{"compound": "orthorhombic Co-Pt compound CoPt5", "space_group": "#65", "system": "(010) facet, 11.6 Å thick film", "method": "PBEsol", "E_surf [J m-2]": 2.1}
{"compound": "cubic iron germanide (Fe3Ge)", "space_group": "#225", "system": "Pt on the Ge site, on 1 of 8 sublattice sites", "method": "LDA", "remark": "doubtful: it includes the strain energy of another functional's geometry", "ΔE_sub [eV]": 1.0}
{"compound": "tetragonal Ti-Ag-Al compound Ti2AgAl5", "space_group": "#123", "system": "Hg on the Al site (next to 8 Al and 4 Ti), on 1 of 20 sublattice sites", "method": "HSE06", "DOS near E_F (about ±0.4 eV) [states/eV per atom]": 0.303}
{"compound": "tetragonal Mo-Pd-Ag compound MoPd9Ag2", "space_group": "#123", "system": "Cd on the Ag site, on 1 of 4 sublattice sites", "method": "PBEsol", "ΔE_sub [eV]": -1.0}
{"compound": "LiUO3", "space_group": "R3c", "method": "PBEsol+SOC", "total magnetic moment per atom [Bohr magnetons per atom]": 0.1}
{"compound": "tetragonal La-Ga-Al compound LaGa3Al", "space_group": "#107", "system": "(100) facet, 11.2 Å thick film", "method": "HSEsol", "remark": "doubtful: it includes the strain energy of another functional's geometry", "E_surf [J m-2]": 0.8}
{"compound": "tetragonal lanthanum cobalt antimonide (LaCoSb2)", "space_group": "#129", "system": "(101) facet, 11.9 Å thick film", "method": "r2SCAN", "calculated E_gap [eV]": 0.0}
{"compound": "monoclinic silver cadmium indium selenide (AgCdInSe3)", "space_group": "#8", "system": "(010) facet, 8.5 Å thick film", "method": "PBEsol", "E_surf [J m-2]": 0.3}
{"compound": "monoclinic Pt4S3Se5", "space_group": "#6", "method": "PET-OMat-S (machine-learned potential)", "remark": "doubtful: it includes the strain energy of another functional's geometry", "E_f [eV/atom]": -0.4}
{"compound": "LaIr2GeP", "space_group": "P4/nmm", "system": "(100) surface, 6.2 Å film", "method": "PBEsol", "work function [eV]": 4.0}
{"compound": "FeNi5", "space_group": "P4/mmm", "system": "(110) surface, 3.5 Å film", "method": "r2SCAN", "⟨d_NN⟩ [Å]": 2.356, "vertical distance between the film's topmost and bottommost nuclei [Å]": 2.110, "minimum distance between any two atoms [Å]": 2.308}
{"compound": "cubic Ti-Ir-Zn-Ga compound TiIrZnGa", "space_group": "#216", "method": "PBEsol", "hole conductivity effective mass (directional harmonic mean) [m₀]": 0.491}
{"compound": "tetragonal Zr2Hf3C2N3", "space_group": "#107", "method": "HISS", "DOS near E_F (about ±0.4 eV) [states/eV per atom]": 0.201}
{"compound": "trigonal Co-Pd compound CoPd", "space_group": "#156", "system": "Li on the Pd site (site 3 of 6), x_Li = 16.7%", "method": "LDA (VWN)", "DOS near E_F (about ±0.4 eV) [states/eV per atom]": 0.992, "spin polarization near the Fermi level [%]": -48.63, "net magnetic moment of the simulation cell (spin only) [μB]": 11.33, "maximum atom-resolved spin moment [μB]": 1.806}
{"compound": "tetragonal dysprosium nickel silicide (DyNi2Si2)", "space_group": "#139", "method": "HSE06", "DOS near E_F (about ±0.2 eV) [states/eV per atom]": 0.421, "spin polarization near the Fermi level [%]": -8.63, "maximum atom-resolved spin moment [μB]": 5.060}
{"compound": "rhombohedral Sb2Te3", "system": "B on the Sb site, on 1 of 14 sublattice sites", "method": "r2SCAN+D3(BJ)", "ΔE_sub [eV]": 1.9}
{"compound": "orthorhombic Ta-W-Ru compound Ta6W5Ru", "space_group": "#71", "system": "(001) facet, 20.3 Å thick film", "method": "AM05", "work function [eV]": 4.4}
{"compound": "monoclinic Ti-Nb compound Ti4Nb3", "space_group": "#11", "system": "neutral vacancy on the Ti sublattice (site 1 of 4), 28-atom host supercell", "method": "HSE06", "DOS near E_F (about ±0.4 eV) [states/eV per atom]": 0.978}
{"compound": "hexagonal Al3MnY3SiGe", "space_group": "#174", "method": "SevenNet-0 (machine-learned potential)", "E_f [eV/atom]": -0.7}
{"compound": "hexagonal Ba-In-Al compound Ba5InAl5", "space_group": "#187", "method": "HSE06", "DOS near E_F (about ±0.4 eV) [states/eV per atom]": 0.549}
{"compound": "tetragonal indium gallium aluminum nitride (In2GaAlN4)", "space_group": "#111", "system": "neutral vacancy on the Ga sublattice, 32-atom supercell, elemental reference states", "method": "PET-OMat-S (machine-learned potential)", "ΔE_f [eV]": 6.9}
{"compound": "tetragonal Fe-Ni compound FeNi7", "space_group": "#139", "system": "neutral vacancy on the Ni sublattice (next to 2 Fe and 10 Ni), Fe-rich limit, 32-atom supercell", "method": "MACE-MPA-0 (machine-learned potential)", "ΔE_f [eV]": 1.6}
{"compound": "orthorhombic titanium cobalt arsenide (TiCoAs)", "space_group": "#62", "system": "(010) facet, 3.7 Å thick film", "method": "LDA", "DOS near E_F (about ±0.2 eV) [states/eV per atom]": 1.105}
{"compound": "tetragonal Au-Cu-In compound Au12CuIn3", "space_group": "#123", "system": "neutral vacancy on the Au sublattice (site 2 of 5), 32-atom supercell, elemental reference states", "method": "BEEF-vdW", "remark": "doubtful: it includes the strain energy of another functional's geometry", "ΔE_f [eV]": -0.1}
{"compound": "barium yttrium sulfide (Ba2YS3)", "system": "film with its surfaces parallel to the (10-10) planes, film thickness ~14 Å, plane indexed on the ordered lattice, Pb replacing the outermost Ba atoms", "method": "HSE06", "calculated E_gap [eV]": 0.0}
{"compound": "monoclinic calcium platinum phosphide (CaPt3P)", "space_group": "#12", "system": "neutral vacancy on the Pt sublattice (9-fold site), 30-atom host supercell", "method": "r2SCAN+SOC", "DOS near E_F (about ±0.4 eV) [states/eV per atom]": 0.369}
{"compound": "tetragonal Mo-Cr compound Mo4Cr", "space_group": "#87", "method": "PET-OMat-S (machine-learned potential)", "remark": "without LO-TO splitting", "maximum zone-center phonon frequency (no LO-TO splitting) [cm⁻¹]": 266}
{"compound": "rhombohedral indium manganese gallium oxide (InMn2GaO6)", "space_group": "#146", "system": "Ge on the Ga site, on 1 of 4 sublattice sites", "method": "r2SCAN+rVV10", "net magnetic moment of the simulation cell (spin only) [μB]": 33, "maximum atom-resolved spin moment [μB]": 4.123}
{"compound": "trigonal hafnium titanium tungsten carbide (Hf3Ti2W3C4)", "space_group": "#156", "system": "neutral W on the Hf site (site 2 of 3), 48-atom supercell, elemental reference states", "method": "PBEsol", "ΔE_f [eV]": 0.3}
{"compound": "tetragonal V-Mo-Cr compound V2MoCr", "space_group": "#123", "system": "neutral vacancy on the vanadium sublattice, 32-atom supercell, elemental reference states", "method": "PET-OMat-S (machine-learned potential)", "ΔE_f [eV]": 3.6}
{"compound": "MnSb2O6", "space_group": "P-31m", "system": "(11-20) surface, 10.4 Å film", "method": "HSE12s", "EA [eV]": 5.6}
{"compound": "orthorhombic barium calcium sulfide (Ba2CaS3)", "space_group": "#71", "system": "(010) facet, 12.3 Å thick film", "method": "LDA", "remark": "doubtful: it includes the strain energy of another functional's geometry", "E_surf [J m-2]": 0.5}